Calculated properties

At the rev-vdW-DF2 level, the sublimation 1/2 V2(OiPr)8(s) → VC12H28O4(g) (molecular crystal, sp. gr. P-1, Z(primitive) = 1) (remark: this method missed its lab check on differences between like compounds; this functional's sublimation energies depend on the pseudopotentials) shows a static-lattice sublimation energy of 121.5 kJ/mol and an enthalpy change on sublimation at 298 K of 117.1 kJ/mol.

At the PBE0-D4//rev-vdW-DF2 level, solid Au(PCl3)Cl (molecular crystal, space group P21/c, 4 formula units per primitive cell) (remark: the same calculation in rev-vdW-DF2 missed its lab check on differences between like compounds) shows a static-lattice sublimation energy of 103.9 kJ/mol, an enthalpy change on sublimation at 298 K of 99.1 kJ/mol and a change in D4 dispersion energy on sublimation (static, gas minus crystal) of 94.9 kJ/mol.

At the PBE0-D4//rev-vdW-DF2 level, the sublimation Ga2(C7H16NO)2(tBu)4(s) → Ga2(C7H16NO)2(tBu)4(g) (C7H16NO has SMILES CC(C)(C)NCCC[O-]) (ordered representation of a disordered molecular crystal, in space group C2/c, primitive cell containing 4 formula units) (remark: the same calculation in rev-vdW-DF2 missed its lab check on differences between like compounds) shows a static-lattice sublimation energy of 147.8 kJ/mol, a ΔH_sub(298 K) estimated as ΔE_static − 2RT of 142.8 kJ/mol and a change in D4 dispersion energy on sublimation (static, gas minus crystal) of 164.6 kJ/mol.

According to PBE0-D4//rev-vdW-DF2, the sublimation In2(C12H26N2O2)2(Me)2(s) → In2(C12H26N2O2)2(Me)2(g) (C12H26N2O2 has SMILES CN(C)CCN(CC(C)(C)[O-])CC(C)(C)[O-]) (hypothetical molecular crystal built by substitution into the Al analogue's structure, P21/c, 2 f.u. per primitive cell) (remark: the same calculation in rev-vdW-DF2 missed its lab check on differences between like compounds) has a static-lattice sublimation energy of 148.7 kJ/mol, a ΔH_sub(298 K) estimated as ΔE_static − 2RT of 143.8 kJ/mol and a change in D4 dispersion energy on sublimation (static, gas minus crystal) of 168.9 kJ/mol.

At the rev-vdW-DF2 level, the sublimation 1/2 Al2(C11H21N3Si2)2(Me)2(s) → AlC12H24N3Si2(g) (C11H21N3Si2 has SMILES C[Si](C)(C)N=c1cccc([N-][Si](C)(C)C)[n-]1) (molecular crystal, space group P21/c, Z = 4 in the primitive cell) (remark: this method missed its lab check on differences between like compounds; this functional's sublimation energies depend on the pseudopotentials) shows a static-lattice sublimation energy of 328.3 kJ/mol and a ΔH_sub(298 K) estimated as ΔE_static − 2RT of 323.4 kJ/mol.

According to rev-vdW-DF2, solid C12H24B2O4 (SMILES CC1(C)OB(B2OC(C)(C)C(C)(C)O2)OC1(C)C) (ordered representation of a disordered molecular crystal, in space group P21/c, primitive cell containing 2 formula units) (remark: this method missed its lab check on differences between like compounds; this functional's sublimation energies depend on the pseudopotentials) has a static-lattice sublimation energy of 112.5 kJ/mol, an enthalpy change on sublimation at 298 K of 108.4 kJ/mol, a rigid-molecule static sublimation energy (in-crystal molecular geometry) of 115.9 kJ/mol and a ΔE_relax (isolated molecule, crystal geometry → optimized geometry) of -3.4 kJ/mol.

According to r2SCAN+rVV10//rev-vdW-DF2, solid Zn(tmeda)(C4H9)2 (C4H9 has SMILES C[CH-]CC) (molecular crystal, space group C2/c, 2 formula units per primitive cell) (remark: the same calculation in rev-vdW-DF2 missed its lab check on differences between like compounds) has a static-lattice sublimation energy of 129.9 kJ/mol and a ΔH_sub(298 K) estimated as ΔE_static − 2RT of 124.9 kJ/mol.

At the PBE0-D4//rev-vdW-DF2 level, solid Ta(C5H15N2Si)(NtBu)(NMe2)2 (C5H15N2Si has SMILES CN(C)[N-][Si](C)(C)C) (molecular crystal, space group P21/c, Z = 8 in the primitive cell) (remark: the same calculation in rev-vdW-DF2 missed its lab check on differences between like compounds) shows a static-lattice sublimation energy of 95.3 kJ/mol, a ΔH_sub(298 K) estimated as ΔE_static − 2RT of 90.4 kJ/mol and a change in D4 dispersion energy on sublimation (static, gas minus crystal) of 110.8 kJ/mol.

At the r2SCAN+rVV10//rev-vdW-DF2 level, the sublimation 1/4 Li4(C4F9O)4(s) → LiC4F9O(g) (C4F9O has SMILES [O-]C(C(F)(F)F)(C(F)(F)F)C(F)(F)F) (molecular crystal, space group P21/c, 4 formula units per primitive cell) (remark: the same calculation in rev-vdW-DF2 missed its lab check on differences between like compounds; the molecule's bonding changes as it leaves the crystal) shows a static-lattice sublimation energy of 207.8 kJ/mol and a ΔH_sub(298 K) estimated as ΔE_static − 2RT of 202.9 kJ/mol.

At the r2SCAN+rVV10//rev-vdW-DF2 level, the sublimation 1/3 Zn3(C5H12N3)3(Et)3(s) → ZnC7H17N3(g) (C5H12N3 has SMILES CN(C)C(=[N-])N(C)C) (molecular crystal, space group P-1, Z = 2 in the primitive cell) (remark: the same calculation in rev-vdW-DF2 missed its lab check on differences between like compounds) shows a static-lattice sublimation energy of 165.5 kJ/mol and a ΔH_sub(298 K) estimated as ΔE_static − 2RT of 160.6 kJ/mol.

At the rev-vdW-DF2 level, the sublimation Zr2(hmds)2(NMe2)4Cl2(s) → Zr2(hmds)2(NMe2)4Cl2(g) (molecular crystal, space group C2/c, Z = 2 in the primitive cell) (remark: this method missed its lab check on differences between like compounds; this functional's sublimation energies depend on the pseudopotentials) shows a static-lattice sublimation energy of 171.7 kJ/mol, a ΔH_sub(298 K) estimated as ΔE_static − 2RT of 166.8 kJ/mol, a rigid-molecule static sublimation energy (in-crystal molecular geometry) of 181.6 kJ/mol and a ΔE_relax (isolated molecule, crystal geometry → optimized geometry) of -9.9 kJ/mol.

According to rev-vdW-DF2, the sublimation 1/2 Co2(C8H17N2)4(s) → CoC16H34N4(g) (C8H17N2 has SMILES CC[N-]C(C)=NC(C)(C)C) (molecular crystal, space group P21/c, Z = 4 in the primitive cell) (remark: this method missed its lab check on differences between like compounds; this functional's sublimation energies depend on the pseudopotentials) has a static-lattice sublimation energy of 127.4 kJ/mol and a ΔH_sub(298 K) estimated as ΔE_static − 2RT of 122.5 kJ/mol.

According to rev-vdW-DF2, solid Cr(C12H13)2 (C12H13 has SMILES Cc1cc2c(C)ccc(C)[c-]2c1) (molecular crystal, space group P21/c, Z = 6 in the primitive cell) (remark: this method missed its lab check on differences between like compounds; this functional's sublimation energies depend on the pseudopotentials) has a static-lattice sublimation energy of 130.1 kJ/mol, a ΔH_sub(298 K) estimated as ΔE_static − 2RT of 125.1 kJ/mol, a rigid-molecule static sublimation energy (in-crystal molecular geometry) of 134.2 kJ/mol and a ΔE_relax (isolated molecule, crystal geometry → optimized geometry) of -4.1 kJ/mol.

At the r2SCAN+rVV10//rev-vdW-DF2 level, the sublimation Mg2(C9H21Si2)4(s) → Mg2(C9H21Si2)4(g) (C9H21Si2 has SMILES C[Si](C)(C)C=C[CH-][Si](C)(C)C) (molecular solid, space group P21, 2 formula units in the primitive cell) (remark: the same calculation in rev-vdW-DF2 missed its lab check on differences between like compounds) shows a static-lattice sublimation energy of 199.4 kJ/mol and a ΔH_sub(298 K) estimated as ΔE_static − 2RT of 194.5 kJ/mol.

At the r2SCAN+rVV10//rev-vdW-DF2 level, the phase change ZnBr2 (solid) → ZnBr2 (gas) (framework structure, space group I41/acd, 16 formula units per primitive cell) (remark: the same calculation in rev-vdW-DF2 missed its lab check on differences between like compounds) shows a static-lattice sublimation energy of 148.4 kJ/mol and an enthalpy change on sublimation at 298 K of 144.8 kJ/mol.

According to r2SCAN-D4//rev-vdW-DF2, the phase change CdI2 (solid) → CdI2 (gas) (13-formula-unit primitive cell of the layered P3m1 crystal) (remark: the same calculation in rev-vdW-DF2 missed its lab check on differences between like compounds) has a static-lattice sublimation energy of 140.9 kJ/mol, a ΔH_sub(298 K) estimated as ΔE_static − 2RT of 136.0 kJ/mol and a change in D4 dispersion energy on sublimation (static, gas minus crystal) of 32.9 kJ/mol.